First-principles data

crystal & system & method & remark & change in adsorption energy relative to the clean surface (positive = weaker binding) [eV] \\
\hline
AlH(CH₃) on the CO-modified RuAl(100) slab (aluminum termination, initial CO surface density 11.2 per nm²) & slab area 1.07 × 10⁻¹⁴ cm² per cell & r2SCAN+rVV10//rev-vdW-DF2 & the same calculation in rev-vdW-DF2 missed its lab check on clean surfaces; the layer rearranges into a higher form than its reference, and a lower one may exist; an adsorbed state may be short-lived; it binds differently on the clean surface & 0.66 \\
COOH adsorbed on Ir(111) precovered with 1.9 acac per nm² & 1.61 nm² cell, acac: acetylacetonate & optB88-vdW//rev-vdW-DF2 & the same calculation in rev-vdW-DF2 missed its lab check on clean surfaces; the clean surface's cell may differ in width & -0.24 \\
HI adsorbed on the Mo(110) surface precovered with 12.5 × 10^14 CO/cm² & slab area 1.12 × 10⁻¹⁴ cm² per cell & optB88-vdW//rev-vdW-DF2 & the same calculation in rev-vdW-DF2 missed its lab check on clean surfaces; an adsorbed state may be short-lived; it binds differently on the clean surface & 0.68 \\
Rh(C2H4)2(acac) adsorbed on Rh(211) precovered with 1.7 acac per nm² & 1.78 nm² cell, acac: acetylacetonate & rev-vdW-DF2 & this method missed its lab check on clean surfaces; it binds differently on the clean surface & 1.38 \\
adsorbed SiHCl₂ on the Si-terminated tetragonal-phase WSi₂(112) slab with a preadsorbed N(CH₃)₂ coverage of 4.0 nm⁻² & slab area 1.24 × 10⁻¹⁴ cm² per cell & r2SCAN+rVV10//rev-vdW-DF2 & the same calculation in rev-vdW-DF2 missed its lab check on clean surfaces; an adsorbed state may be short-lived & 0.60 \\
CH₃ on the (101̄5) face of ruthenium precovered by 1,3-cyclohexadiene at 1.2 per nm² & 1.69 nm² cell, chd: 1,3-cyclohexadiene & r2SCAN+rVV10//rev-vdW-DF2 & the same calculation in rev-vdW-DF2 missed its lab check on clean surfaces; the clean surface's cell may differ in width & 0.19 \\
Al(CH3)3 adsorbed on Al-terminated θ-CuAl2(001) precovered with 2.2 Me-amd per nm² & 1.83 nm² cell, Me-amd: N,N'-dimethylacetamidinate & optB88-vdW//rev-vdW-DF2 & the same calculation in rev-vdW-DF2 missed its lab check on clean surfaces; the layer has a lower arrangement that the search missed; the clean surface's cell may differ in width & -0.29 \\
SiHCl2 adsorbed on Ni/Si-terminated NiSi(111) precovered with 1.9 dmap per nm² & 1.54 nm² cell, dmap: 1-dimethylamino-2-propoxide & r2SCAN+rVV10//rev-vdW-DF2 & the same calculation in rev-vdW-DF2 missed its lab check on clean surfaces; the layer has a lower arrangement that the search missed; the clean surface's cell may differ in width & -0.14 \\
Sc(Me-amd)3 adsorbed on Al/Sc-terminated Al3Sc(111) precovered with 15.3 Al per nm² & 2.03 nm² cell, Me-amd: N,N'-dimethylacetamidinate & optB88-vdW//rev-vdW-DF2 & the same calculation in rev-vdW-DF2 missed its lab check on clean surfaces; the surface itself rearranges; the layer rearranges into a higher form than its reference, and a lower one may exist; it binds differently on the clean surface & -0.65 \\
adsorbed SiH₃SiHSiH₃ on the Si-terminated tetragonal-phase MoSi₂(112) slab with a preadsorbed C₆H₆ coverage of 1.8 nm⁻² & slab area 1.65 × 10⁻¹⁴ cm² per cell & rev-vdW-DF2 & this method missed its lab check on clean surfaces; the clean surface's cell may differ in width & 0.13 \\
SiH2Cl2 adsorbed on Si-terminated NbSi2(10-12) precovered with 13.7 Si per nm² & 1.53 nm² cell & RPBE//rev-vdW-DF2 & the same calculation in rev-vdW-DF2 missed its lab check on clean surfaces; an adsorbed state may be short-lived; the layer has a lower arrangement that the search missed; it binds differently on the clean surface & 0.24 \\
Co(acac)3 adsorbed on Si-terminated CoSi2(111) precovered with 2.0 acac per nm² & 1.49 nm² cell, acac: acetylacetonate & optB88-vdW//rev-vdW-DF2 & the same calculation in rev-vdW-DF2 missed its lab check on clean surfaces; it binds differently on the clean surface & -0.22 \\
SiI3 adsorbed on Co/Si-terminated CoSi(100) precovered with 7.7 O per nm² & 1.17 nm² cell & RPBE//rev-vdW-DF2 & the same calculation in rev-vdW-DF2 missed its lab check on clean surfaces; the surface itself rearranges; the layer rearranges into a lower form than its reference; an adsorbed state may be short-lived; the layer has a lower arrangement that the search missed & 0.51 \\
H2 adsorbed on Si-terminated PtSi(011) (axes b < a < c) precovered with 15.8 Si per nm² & 1.58 nm² cell & RPBE//rev-vdW-DF2 & the same calculation in rev-vdW-DF2 missed its lab check on clean surfaces; an adsorbed state may be short-lived; the search may have missed a lower arrangement of the layer & 0.02 \\
SiH₃CH₃ adsorbed on the Si-terminated Mo₃Si(110) surface pre-covered by 5.9 I nm⁻² & slab area 1.35 × 10⁻¹⁴ cm² per cell & rev-vdW-DF2 & this method missed its lab check on clean surfaces; it binds differently on the clean surface & 1.21 \\
AlI₃ adsorbed on the mixed aluminum/rhodium-terminated (110) face of RhAl already carrying 15.8 aluminum adatoms per square nanometer & slab area 1.01 × 10⁻¹⁴ cm² per cell & rev-vdW-DF2 & this method missed its lab check on clean surfaces; the surface itself rearranges; an adsorbed state may be short-lived; it may split as it lands; the clean surface was searched harder than the layer & 0.64 \\